DFT results

Formula & System & Method & Remark & Result \\
\hline
atomic N on the Cu(110) surface & 1.8 N atoms/nm², most stable site & rev-vdW-DF2 & this method missed its lab check on pure metals & nitrogen adsorption energy ΔE_ads referenced to NH3(g) − 3/2 H2(g) (negative values are exothermic) 1.78 eV \\
adsorbate-free AlSb(110) & reaction GaCl(g) → GaCl* (adsorption of a growth species), surface supercell of 1.61 nm² & rev-vdW-DF2//r2SCAN+rVV10 & not checked against measurements & adsorption energy E_ads (negative if bound) -1.46 eV \\